compound & space group & functional & result \\
\hline
Bi15O48SrTi12 & P1 & r²SCAN & distance between the nearest titanium and oxygen atoms 1.74 angstrom; distance between the nearest bismuth and oxygen atoms 2.19 angstrom; distance between the nearest strontium and oxygen atoms 2.49 angstrom \\
Ba3MnTa4O15 & P4/mbm & r2SCAN+U & distance between the nearest manganese and oxygen atoms 1.88 angstrom; distance between the nearest tantalum and oxygen atoms 1.90 angstrom; distance between the nearest barium and oxygen atoms 2.77 angstrom \\
Se8Ta3W & Cm & r2SCAN+rVV10 & distance between the nearest tantalum and selenium atoms 2.52 angstrom; distance between the nearest tungsten and selenium atoms 2.56 angstrom \\
ordered Ba2.5Sr0.5As2 & Immm & r2SCAN+rVV10 & distance between the nearest barium and arsenic atoms 3.16 angstrom; distance between the nearest strontium and arsenic atoms 3.26 angstrom \\